Calculated properties

Task: estimate the BLYP result for HgMg2SeTe2 (C222).
Answer: mean electron effective mass 0.08 electron masses